Simulation summary

LDA run on BiSbTe₂ (space group P3m1) finished: a-axis length = 4.338 Å, c = 23.33 Å
PBEsol run on RuNiSi₂ (space group P2₁), As(Si) (next to 3 Ni, 4 Ru and 6 Si), 1 in 16 finished: a-axis length = 4.571 Å, b = 4.622 Å, c = 4.565 Å, avg. dopant–NN distance (13 neighbors) = 2.662 Å, relative change in mean atomic volume = 0.796 %
r²SCAN run on ordered GaP₀.₅As₀.₅ (space group Pm) finished: a-axis length = 6.807 Å, b = 3.930 Å, c = 9.622 Å, ρ = 4.748 g/cc, avg. NN distance r_NN = 2.384 Å, conventional unit-cell parameter β = 90.01 degrees
PBEsol run on Sb₃Ga₃P₂As₄ (space group Cm) finished: a-axis length = 15.24 Å, b = 3.996 Å, c = 9.697 Å, ρ = 5.527 g/cc, avg. NN distance r_NN = 2.484 Å, conventional unit-cell parameter β = 107.7 degrees
r²SCAN run on Cs₃P₂Cl₉ (space group P-3m1), Zn(P), 1 in 4 finished: a-axis length = 7.358 Å, c = 9.002 Å, avg. dopant–NN distance (3 neighbors) = 2.180 Å, relative change in mean atomic volume = 0.043 %
PBE run on Nb2TiMoN4 (space group P-3m1), Mn substituting for Ti, 1 in 4 (remark: doubtful) finished: a-axis length = 2.900 Å, c = 11.32 Å, avg. dopant–NN distance (6 neighbors) = 2.115 Å, relative change in mean atomic volume = -1.240 %
PBE run on ordered Sc₀.₅Al₀.₅N (space group C2/m), Ge(Al) (site 2 of 2), 1 in 6 finished: a-axis length = 15.92 Å, b = 3.059 Å, c = 5.356 Å, avg. dopant–NN distance (6 neighbors) = 2.165 Å, relative change in mean atomic volume = 1.298 %
PBEsol run on TiWSi₄ (space group F222) finished: a-axis length = 4.648 Å, b = 8.186 Å, c = 8.536 Å